Simulation summary

Crystal	Space group	Theory	Result
AsPZn3	No. 11	r²SCAN	elastic stiffness C11 56.2 GPa; elastic stiffness C12 40.3 GPa; elastic stiffness C13 30.6 GPa; elastic stiffness C22 133 GPa; elastic stiffness C23 18.1 GPa; elastic stiffness C33 43.0 GPa
magnesium molybdate	No. 13	r²SCAN	elastic stiffness C44 32.2 GPa; elastic stiffness C55 32.0 GPa; elastic stiffness C66 69.9 GPa; elastic stiffness C15 -1.3 GPa; elastic stiffness C25 -1.5 GPa; elastic stiffness C35 19.9 GPa